BaWTeO5F2 [P21/c] / r2SCAN / bulk modulus: 44 GPa